formula, system, functional, remark, result
"thermal ALD, Ni(iPr-dad)2 → HCHO, Ni on Ni(111)", "doses: 10 Pa for 2 s then 100 Pa for 10 s, with 5 s purges, iPr-dad: 1,4-diisopropyl-1,4-diazabutadiene", a mean-field microkinetic model on rev-vdW-DF2 (worse than guessing on published processes), "this model missed its lab check; may miss an oxide, with no Hubbard U; the model has no sink for the precursor's carbon, so any that stays limits growth; no growth of Ni, with solid C favoured; that may be false, as this functional puts deposition too far uphill", "net GPC (Ni, 100 °C) 0.00 atoms/nm²; net GPC (Ni, 200 °C) 0.00 atoms/nm²; net GPC (Ni, 300 °C) 0.00 atoms/nm²; net GPC (Ni, 400 °C) 0.00 atoms/nm²"
sequential thermal exposure of Ni/Si-terminated NiSi(010) (axes b < a < c) to NiCl2 and then Si3H8 for NiSi ALD, "doses: 10 Pa for 2 s then 100 Pa for 10 s, with 5 s purges", a mean-field microkinetic model on optB88-vdW//rev-vdW-DF2 (worse than guessing on published processes), "this model missed its lab check; growth may be false or begin too cold, as the functionals may put it too far downhill; growth from the precursor alone may be false; some by-products' volatility is assumed; saturation is unsure, as dense layers rebuild the surface; self-limited growth, off the film's composition; the amount may depend on the film's assumed reach", "net GPC (Ni, 100 °C) 21 atoms/nm²; net GPC (Si, 100 °C) 40 atoms/nm²; net GPC (Ni, 200 °C) 23 atoms/nm²; net GPC (Si, 200 °C) 46 atoms/nm²"